Simulation summary

Formula	Symmetry	Method	Remark	Formation energy [eV/atom]	measured
zirconium silicate	No. 65	LAK	doubtful: it includes the strain energy of another functional's geometry	-3.1	ZrSiO4 (zircon, I41/amd): formation enthalpy -2033.4 kJ/mol
Pr3Ni4Ge4	No. 71	GGA-PBE	-	-0.7	-
Al2NAs	No. 8	r²SCAN	-	-0.8	-
Ba2TiSbS6	No. 164	GGA-PBEsol	-	-1.5	-
GeAs2S2Te2	No. 44	r²SCAN	-	0.1	-
cubic potassium hexabromotellurate	-	MACE-MPA-0 (machine-learned potential)	-	-1.2	-
ScSbSe3	R3m	PET-OMAD-S+D3(BJ) (machine-learned potential)	-	-1.0	-
ZrTiIr4	No. 216	PET-MAD-S 1.6 (machine-learned potential)	-	-0.6	-
Pt2Ni2GeSi3	No. 6	r²SCAN	doubtful: it includes the strain energy of another functional's geometry	-0.5	-
Ga2Al2SbAs3	No. 115	rev-vdW-DF2	-	-0.3	-
GaAlNAs	P3m1	PET-OMat-S (machine-learned potential)	-	-0.3	-
PtCuAl2	P-3m1	PET-MAD-S 1.6 (machine-learned potential)	-	-0.5	-
IrCoNiAl	No. 216	GGA-PBE	-	-0.3	-
MgCuO2	Pmn21	GGA-PBE	doubtful	-1.5	-
Sc2Ge2Te5	No. 164	vdW-DF-C09	doubtful: it includes the strain energy of another functional's geometry	-0.7	-
Mg3CdZn4O8	No. 6	PBE+D4	doubtful: it includes the strain energy of another functional's geometry	-1.8	-